DFT results

1. ordered In2S0.5Se0.5 in C2/m, +1% biaxial strain in the (001) plane: HSE theoretical Eg 0.00 eV
2. Li6OTe2 in P-3m1: GGA-PBEsol C13 20.66 GPa, C33 52.66 GPa, C44 25.96 GPa, Hill-averaged Poisson ratio 0.244, longitudinal wave speed cL in a polycrystal 4.283 km s⁻¹, polycrystalline transverse sound velocity 2.493 km s⁻¹
3. CoPt2Ni in P4/mmm: HSE (remark: doubtful: the cell and its end members may not have kept one structure) E_mix (ref. Ni3Co and Pt3Co, both Pm-3m) -83.83 meV atom⁻¹
4. W5TiAl2 in P-4m2: HSE theoretical Eg 0.00 eV